r²SCAN+rVV10 gives chromium antimonide (0001) on top of rhombohedral indium monoselenide (0001) a smallest cross-interface atomic separation of 2.65 Å and a potential step due to the interface dipole of -1.76 eV.